{"formula": "HfInPd2", "sg": "P4/mmm", "case": "lattice fixed to that of Pd2InAl", "xc": "DFT (r2SCAN)", "average nearest-neighbor distance ⟨d_NN⟩ [Å]": 2.742, "⟨d_NN⟩ (Hf site, 8-fold coordination) [Å]": 2.751}
{"formula": "LaCoP", "sg": "I41md", "case": "+1.6% biaxial strain in the (001) plane, other dimensions held", "xc": "DFT (r2SCAN)", "average nearest-neighbor distance ⟨d_NN⟩ [Å]": 2.534, "smallest first-neighbour distance of cobalt [Å]": 2.309, "longest center-to-vertex distance in the Co coordination polyhedron [Å]": 2.339}
{"formula": "Al4Re3MnY2C2", "sg": "Fmmm", "case": "lattice fixed to that of Y2MnFe3Al4C2", "xc": "DFT (r2SCAN)", "average nearest-neighbor distance ⟨d_NN⟩ [Å]": 2.210, "⟨d_NN⟩ (Re site, 2-fold coordination) [Å]": 1.957}
{"formula": "anti-NiAs-type NbN", "case": "+1.5% [1-100] uniaxial strain, lateral dimensions fixed", "xc": "DFT (r2SCAN)", "average nearest-neighbor distance ⟨d_NN⟩ [Å]": 2.217, "smallest first-neighbour distance of nitrogen [Å]": 2.217, "longest center-to-vertex distance in the N coordination polyhedron [Å]": 2.228}
{"formula": "W2TiSe4Te2", "sg": "P3m1", "case": "on the lattice of W2CrSe4Te2", "xc": "r2SCAN+rVV10", "average nearest-neighbor distance ⟨d_NN⟩ [Å]": 2.602, "⟨d_NN⟩ (Ti site, 6-fold coordination) [Å]": 2.730}
{"formula": "NiTa", "sg": "P4/nmm", "case": "lattice fixed to that of TaPd", "xc": "DFT (r2SCAN)", "average nearest-neighbor distance ⟨d_NN⟩ [Å]": 2.672, "⟨d_NN⟩ (Ni site, 14-fold coordination) [Å]": 2.926}
{"formula": "MgGa2ZnBa", "sg": "I-4m2", "case": "lattice fixed to that of BaZnGa2Al", "xc": "DFT (r2SCAN)", "average nearest-neighbor distance ⟨d_NN⟩ [Å]": 2.784, "⟨d_NN⟩ (Mg site, 4-fold coordination) [Å]": 2.685}
{"formula": "Tl2HSBr", "sg": "P21/m", "case": "+2% [100] uniaxial strain, lateral dimensions fixed", "xc": "DFT (r2SCAN)", "average nearest-neighbor distance ⟨d_NN⟩ [Å]": 2.404, "smallest first-neighbour distance of thallium [Å]": 3.096, "longest center-to-vertex distance in the Tl coordination polyhedron [Å]": 3.737}